DFT results

SrCuGaN (P4/nmm) / OFR2 / density of states within about 0.4 eV of the Fermi level 0.294 states/eV per atom
Fe4Pt2Pd2Ni (C2/m), (100) surface, 21.5 Å film / r²SCAN / density of states within about 0.2 eV of the Fermi level 0.640 states/eV per atom / spin polarisation near the Fermi level -55.35 % / largest spin moment on one atom 3.309 μB